Calculated properties

Lead incorporated on the tin sublattice (next to 3 Ni and 3 Pd) in PdAuNiSn2 (P3m1) (1 in every 12 substituted) was studied in AM05, where its mean density of states in a window of roughly ±0.4 eV centred on E_F equals 0.389 states/eV per atom.

Hf2Ni (I4/mcm) was studied in HSE06 (remark: doubtful: the average over energy may be far from the value at the Fermi level itself, and can even change the other way), where its mean density of states in a window of roughly ±0.4 eV centred on E_F equals 0.644 states/eV per atom.

Within AM05, Mg substituting for Ti in TiAu2 (I4/mmm) (20% Mg) is found to have a mean density of states in a window of roughly ±0.4 eV centred on E_F of 0.540 states/eV per atom, a total spin moment per cell of 0.001 μ_B and a maximum local spin moment of 0.000 μ_B.

Within HSEsol, Mg4RhNi (I422) is found to have a mean density of states in a window of roughly ±0.4 eV centred on E_F of 0.324 states/eV per atom.

Within PBEsol, In6NSb2PAs2 (Cm) is found to have a mean density of states in a window of roughly ±0.4 eV centred on E_F of 0.152 states/eV per atom and an In6NP3As2–In6NSb3As2 mixing energy (Cm endmembers as reference) of 7.282 meV per atom.

Within r2SCAN+SOC, Lu2HfIn5 (Cmmm) is found to have a mean density of states in a window of roughly ±0.4 eV centred on E_F of 0.581 states/eV per atom.

Within HSE12s, indium incorporated on the zinc sublattice in Ba4Au3Zn (Pmm2) (1 in every 4 substituted) is found to have a mean density of states in a window of roughly ±0.4 eV centred on E_F of 0.658 states/eV per atom.

Within r2SCAN+SOC, zirconium incorporated on the tantalum sublattice in TaPt2Pd (Pmmn) (1 in every 8 substituted) is found to have a mean density of states in a window of roughly ±0.4 eV centred on E_F of 0.444 states/eV per atom.